DFT results

crystal  method  theoretical E_gap [eV]
wolframite InNbO4  GW (G0W0 from r2SCAN)  5.06